Computed values

compound; system; functional; remark; mean ΔE_rxn from zero up to this coverage [eV]
H-capped Ge(110) (H:Ge = 1:1 in the top layer) carrying 4.4 adsorbed O per nm²; reaction H2O(g) → O(surface) + H2(g), surface area of 1.36 nm² per cell; r2SCAN+rVV10; this method missed its lab check on metals; -0.29